DFT results

PBE gives the (010) surface of HfWO4 (space group Cmmm) (13.9 Å film) (remark: doubtful: it includes the strain energy of another functional's geometry) a surface formation energy of 0.82 J m⁻².
LDA predicts that TiTaNbC₃ (space group No. 8) ((10-10) biaxial strain, ε∥ = +0.75%) has an average DOS within approximately ±0.4 eV of the Fermi level of 0.320 states/eV per atom.
HSE06 predicts that an ordered MgTe₀.₂₅Se₀.₇₅(11-20) slab (space group No. 160) (film thickness 6.5 Å) has a calculated smallest valence-to-conduction band gap at the same k-point of 3.175 eV.
LDA gives I substituting for Te (next to 3 W) in TaWTe4 (space group P-6m2) (25% I) an average DOS within approximately ±0.4 eV of the Fermi level of 0.830 states/eV per atom.
HSE06@PBE predicts that monoclinic GaTe (space group C2/m) has a calculated smallest valence-to-conduction band gap at the same k-point of 1.270 eV. As measured, it has a band gap of 1.8 eV (layered, 0 K).
PBE+D3(BJ) predicts that akimotoite (MgSiO3) (space group R-3) has a calculated bandgap energy of 5.86 eV. Measurements on MgSiO3 (enstatite, Pbca) find a band gap of 8.8 eV (300 K, normal-incidence specular reflectance).
PBEsol gives Hf2ZrSnO8 (space group P1) an orientationally averaged electronic relative permittivity εr,∞ of 4.940 and a long-wavelength index of refraction (isotropic average) of 2.223.
HSEsol gives Sb₂STe₂ (space group No. 156) a calculated gap between the highest occupied and lowest unoccupied levels of 0.102 eV.